C14 NbCo2 [P63/mmc] by TPSS -> density of states within about 0.4 eV of the Fermi level 1.486 states/eV per atom, spin polarisation near the Fermi level -10.81 %, largest spin moment on one atom 1.080 μB
MgTi4O8 [R-3m], -0.8% biaxial strain in the (0001) plane by DFT (PBEsol) -> volume 11.0 Å³/atom